| Compound | Symmetry | System | Functional | Remark | Magnetization M [μ_B/atom] |
|---|---|---|---|---|---|
| ScCrGa2 | P4/mmm, #123 | - | SCAN | not the ground state | 0.73 |
| Fe5Co3 | Im-3m, #229 | under biaxial strain of +1.6% in the (001) plane | DFT-LDA | - | 2.32 |